When the N-Mg pair (N<sub>O</sub>–Mg<sub>Hf</sub>) in monoclinic hafnium dioxide (No. 14) (charge +2, spin 1/2, on the O site with 3 Hf at a mean 2.08 Å, about C1 symmetry, nucleus: Hf with 7 O at 2.03 to 2.44 Å, 3.51 Å from the atom with the most spin) is calculated with HSE06 (remark: the isotropic part lacks core polarization), the smallest-magnitude principal value of the ¹⁷⁷Hf hyperfine tensor is 5.02 MHz, the intermediate-magnitude principal value of the ¹⁷⁷Hf hyperfine tensor is 5.04 MHz and the ¹⁷⁷Hf HFC principal value A<sub>ii</sub> (greatest in magnitude) is 7.29 MHz. When an oxygen divacancy (V<sub>O</sub>–V<sub>O</sub>) in ordered Hf<sub>0.5</sub>Zr<sub>0.5</sub>O<sub>2</sub> (No. 7) (polar orthorhombic phase, Hf and Zr in alternate (001) planes, charge -1, spin 1/2, on the O site with 2 Hf and 2 Zr at a mean 2.19 Å and the O site with 2 Hf and 2 Zr at a mean 2.19 Å, about C1 symmetry, nucleus: Hf with 7 O at 2.04 to 2.26 Å, 3.5 Å from the atom with the most spin) is calculated with HSE06 (remark: hardly checked against measurements for such a metal; this charge is never the stable one; the isotropic part lacks core polarization), the smallest-magnitude principal value of the ¹⁷⁷Hf hyperfine tensor is 10.3 MHz, the intermediate-magnitude principal value of the ¹⁷⁷Hf hyperfine tensor is 11.3 MHz and the ¹⁷⁷Hf HFC principal value A<sub>ii</sub> (greatest in magnitude) is 12.0 MHz.